DFT results

Calculations on the (11-20) surface of Rb3OI (P63/mmc, no. 194) (11.6 Å thick) with HSEsol+SOC yield a calculated band gap of 1.55 eV.

With HSE12s, we obtain for Fe2GeO5 (Cmcm, no. 63) a calculated band gap of 3.49 eV.